| compound | system | method | remark | result |
|---|---|---|---|---|
| an O vacancy with added H near the interface of Si4O5N2 on Si(001) | 4.7 Å into the amorphous Si4O5N2 from interface 1 | TASK | one site in one model; one charge is only metastable; the passivant doesn't stay bonded at the defect; the defect moves or rebonds away from this site; its rebonding leaves an atom further out short of a bond; its depth differs with its charge; the same calculation in HSE06 missed its lab check | Fermi energy relative to the Si VBM at which charge states +3 and +2 are equally stable -1.17 eV; Fermi energy relative to the Si VBM at which charge states +3 and +1 are equally stable -1.52 eV; Fermi energy relative to the Si VBM at which charge states +2 and +1 are equally stable -1.87 eV |
| C on Si's site near the interface of SiO2 on Si(001) (model 3) | z = 1.4 Å into a-SiO$_2$ (z = 0 at interface 2), bonding neighbors: 4 O | HSE06 hybrid DFT | one site in one model; one charge is only metastable; this method missed its lab check | Fermi energy relative to the Si VBM at which charge states 0 and -1 are equally stable 2.67 eV; trap depth below the Si conduction band, 0/-1 transition -1.54 eV; Fermi level above the amorphous SiO$_2$ VBM at which charge states 0 and -1 have equal formation energy 6.73 eV; conduction band minimum of amorphous SiO$_2$ minus the (0/-1) charge transition level 0.75 eV |
| interstitial H near the interface of HfSiO4 on Si(001) | 0.2 Å into the amorphous HfSiO4 from interface 1, the upper (001) face of Si against HfSiO4, bonded to 1 Si at charge +1, bonded to 1 Si at charge -1 | HSE06 hybrid DFT | one site in one model; one charge is only metastable; its rebonding leaves an atom further out short of a bond; not converged with the cell's size; this method missed its lab check | Fermi energy relative to the Si VBM at which charge states +1 and 0 are equally stable 2.01 eV; trap depth below the Si conduction band, +1/0 transition -0.89 eV; Fermi level above the amorphous HfSiO$_4$ VBM at which charge states +1 and 0 have equal formation energy 4.78 eV; conduction band minimum of amorphous HfSiO$_4$ minus the (+1/0) charge transition level 1.12 eV |
| missing Si atom close to the HfO$_2$/Si(001) heterointerface | 3.1 Å deep in Si, interface 1, top HfO$_2$/Si(001) interface | r2SCAN meta-GGA | one site in one model; includes a wider rearrangement of the stack; the carrier is trapped on other atoms nearby; the same calculation in HSE06 missed its lab check | Fermi energy relative to the Si VBM at which charge states +1 and 0 are equally stable 0.53 eV |